Compound	Symmetry	System	Functional	Remark	Ionization potential [eV]
Bi$_2$Sb$_4$SeTe$_8$	Cm, no. 8	sheet, 1 layer thick	PBEsol+D3	doubtful	5.0